Simulation summary

Q: What does PBEsol give for monoclinic Sn2TiGeS4Se4 in C2, no. 5 (on the lattice of Sn2SiGeS4Se4)?
A: The electron band mass is 0.84 m0.

Task: estimate the PW91 result for LaPt5 in P6/mmm.
Answer: DOS near EF (about ±0.2 eV) 0.712 states/eV per atom

Task: estimate the SevenNet-l3i5 (machine-learned potential) result for rhombohedral Bi in R-3m, no. 166 (at 1.5 GPa) (remark: without LO-TO splitting).
Answer: highest optical phonon frequency at Γ 104 cm-1
Experiment gives Bi (rhombohedral, R-3m) at ambient pressure a highest zone-centre phonon of 90 cm⁻¹ (single crystal, 300 K, Raman scattering).

Q: What does B3LYP give for monoclinic YAl3N4 in Cm, no. 8?
A: The calculated lowest direct band-gap energy E_dir is 4.840 eV.

Q: What does HSE06@PBE give for monoclinic Ba2Bi2O5 in P21/c, no. 14?
A: The calculated lowest direct band-gap energy E_dir is 3.078 eV.

Q: What does r2SCAN give for cubic MgLa3 in Pm-3m, no. 221?
A: The DOS near EF (about ±0.2 eV) is 1.248 states/eV per atom.

Q: What does revPBE give for cubic FeSi in F-43m, no. 216 (remark: doubtful: it includes the strain energy of another functional's geometry)?
A: The ΔE (vs. P213 phase) is 1215 meV per atom.

Q: What does AM05 give for NiAs-type NiBi in P63/mmc (remark: without LO-TO splitting)?
A: The highest optical phonon frequency at Γ is 206 cm-1.

Q: What does PBE give for hexagonal TaSiC2 in P63mc, no. 186?
A: The DOS near EF (about ±0.2 eV) is 0.359 states/eV per atom.

Task: estimate the PET-OMat-S (machine-learned potential) result for orthorhombic YScSb4 in Amm2, no. 38 (remark: without LO-TO splitting).
Answer: highest optical phonon frequency at Γ 162 cm-1

Task: estimate the r2SCAN result for hexagonal Pd4GePb in P-6m2, no. 187.
Answer: DOS near EF (about ±0.2 eV) 0.467 states/eV per atom

Task: estimate the PET-OMAD-S (machine-learned potential) result for monoclinic CaLaAg4Ge4 in C2/m, no. 12.
Answer: bulk modulus B0 79 GPa